At the HSE06 hybrid DFT level, Ba on the Zn site (Ba_Zn) in zinc-blende ZnS (#216) shows a lowest stable charge state of 0.00 e.
According to DD-PBE0 on HSE06 geometries, the N–Be complex (N_B–Be_B) in h-BN (#194) (at the measured lattice, charge 0, spin 1/2, about Cs symmetry, nucleus: N with 1 N at 1.40 Å and 2 B at 1.46 to 1.51 Å, 1.4 Å from the atom with the most spin) has an a_iso(¹⁴N) of -0.41 MHz, a ¹⁴N dipolar HFCC A_dip (A∥ = A_iso + 2A_dip) of 4.91 MHz, a ¹⁴N nuclear quadrupole coupling constant of 5.66 MHz and a Voronoi spin population of the atom of 0.075 electrons.
At the RPBE on r2SCAN geometries level, Ir migration by the vacancy mechanism in ZrB2 (P6/mmm) (on Zr's site, paired with a vacancy of Zr) (remark: not checked against measurements; may not be converged with the cell's size) shows a binding energy of the solute–vacancy pair (positive values mean binding) of 0.65 eV.
At the rev-vdW-DF2 level, SiH2Cl2 on the Si-terminated RhSi(011) surface (MnP type, axes b < a < c) with a precoverage of 10.1 F per nm² (supercell area of 1.58 nm²) (remark: this method missed its lab check on clean surfaces; the surface itself rearranges; the layer rearranges into a lower form than its reference; an adsorbed state may be short-lived; the layer has a lower arrangement that the search missed; may include a further rebuilding of the surface) shows an adsorption energy difference from the bare surface (positive if weaker) of 0.04 eV.
At the r2SCAN meta-GGA level, a Zn atom (bonded to 4 O; 2.54 Å from the defect) at an O vacancy holding two H (charge 0; as two H on metals; the missing O was bonded to 2 In and 2 Zn; nearest metals Zn at 1.9 Å, In at 2.2 Å, In at 2.5 Å, Zn at 2.7 Å and Zn at 3.6 Å) in amorphous In-Zn oxide (In:Zn = 1:5) (remark: not checked against measurements; a learned potential made the glass; with the core hole its sign may differ) shows an initial-state Zn 1s core-level shift (CLS) from the mean Zn binding energy in the defect-free film of 0.13 eV and a Zn 1s binding energy shift without final-state effects, relative to the same atom in the absence of the defect of 0.17 eV.
According to HSE06 hybrid DFT, Sn on Si's site next to Sn on Si's site in α-quartz SiO2 (P3221) (charge -1, spin 1/2, about C1 symmetry, nucleus: O with 1 Si at 1.59 Å and 1 Sn at 1.95 Å, 3.57 Å from the atom with the most spin) (remark: a lower, rearranged state exists) has a Np↑ − Np↓ in the atom's PAW sphere of 0.029 electrons.
According to rev-vdW-DF2//r2SCAN+rVV10, the reaction AsH2C(CH3)3(g) → AsHC(CH3)3* + H* (dissociative adsorption; AsHC(CH3)3 goes to the Ge atom and H to the Sn atom) at the two atoms of one dimer (bare Ge and bare Sn) on bare Ge(001)-2×1 surface (2.56 nm² supercell) (remark: r2SCAN+rVV10 missed its lab check on barriers) has an Ea from the adsorbed state of 0.90 eV, an ETS − E(separated reactants) of -0.18 eV and an activation energy for the back reaction of 0.91 eV.
At the HSE06 hybrid DFT level, interstitial F in amorphous In-Ga-Zn oxide (In:Ga:Zn = 1:2:1) (at a site where it rests at charge -1 as a fluoride ion, with F bonded to Zn at 1.97 Å, Ga at 1.99 Å, Zn at 2.10 Å, Fermi level at the conduction band minimum, against ½F2) (remark: a learned potential made the glass; not checked against measurements; one site in one model) shows a defect formation energy E^f[X^q] for q = -1 of -3.19 eV.
At the r2SCAN meta-GGA level, a Ge vacancy near the SiO2/Ge(001) interface (4.9 Å into the Ge from interface 1, at a site bonded to 4 Ge) (remark: one site in one model; one charge is only metastable; a nearby site is lower; a lower state of another sort isn't counted; not converged with the cell's size; the same calculation in HSE06 missed its lab check) shows a trap energy ET − EV for the -3/-4 transition, referenced to the Ge valence band of 0.82 eV.
At the binary-encounter-Bethe (BEB) theory on G0W0 levels//ωB97X-D3(BJ) level, gaseous OsOCl (name: chlorooxoosmium) (remark: not checked against measurements) shows a total electron ionization (EI) cross-section maximum of 10.8 Å² and an electron impact energy at maximum σ_ion of 74 eV.
At the r2SCAN ΔSCF on r2SCAN+rVV10 geometries level, a surface Hf atom (bonded to 7 O, and to F of the adsorbate; 2.4 Å below the adsorbate-free surface's top heavy atom) beside reacted F2 (split into 2 × F (on Hf)) on (-111)-oriented monoclinic HfO2 with a hydroxylated surface holding 2.3 terminal OH, 2.3 bridged OH and 2.3 H2O per square nanometre (0.76 nm⁻² coverage) (remark: its lab check passed, but had no case like this; its calibration, in a metal, may not carry over; other products may be lower; less sure for a transition metal in a compound) shows a Hf 4f7/2 binding energy (referenced to the vacuum level of the adsorbate-free surface, calibrated to one measured line) of 21.15 eV.
At the DD-RSH-CAM level, B on Si's site in ZrSiO4 (I41/amd) shows a distance between B and its nearest neighbor O in the -1 charge state of 1.50 Å and an off-centre displacement of the B atom at charge -1 of 0.01 Å.